Computed values

Calculations on an Al_Si center in tetragonal Ag4SiO4 (silver orthosilicate) [P4_2/n] (atomic chemical potentials pinned by the products of host decomposition) with r2SCAN with HSE06 band edges yield a formation energy E_f of the defect with charge 0 for a Fermi level at the top of the valence band of 1.58 eV and a formation energy E_f of the defect with charge -1 for a Fermi level at the top of the valence band of 1.80 eV. With r2SCAN with HSE06 band edges, we obtain for Si vacancy in ZnSiAsP [I212121] (remark: further charges may be stable) an emission FWHM at 300 K for hole capture in charge state -2 of 0.19 eV. With HSE06, we obtain for migration of the S_O–V_O pair in hexagonal lanthanum oxide (q = +2) an energy barrier for migration within the (0 0 1) plane of 1.47 eV. Calculations on Ca on Al's site next to Ge on Al's site in wurtzite AlN [P63mc] with r2SCAN yield a complex binding energy for Ca_Al^{+} + Ge_Al^{+} ⇌ (Ca_Al-Ge_Al)^{2+} (positive if bound) of -0.16 eV, a complex binding energy for Ca_Al^{0} + Ge_Al^{+} ⇌ (Ca_Al-Ge_Al)^{+} (positive if bound) of 0.19 eV, a complex binding energy for Ca_Al^{-} + Ge_Al^{+} ⇌ (Ca_Al-Ge_Al)^{0} (positive if bound) of 0.59 eV and a complex binding energy for Ca_Al^{-} + Ge_Al^{-} ⇌ (Ca_Al-Ge_Al)^{2-} (positive if bound) of -0.14 eV.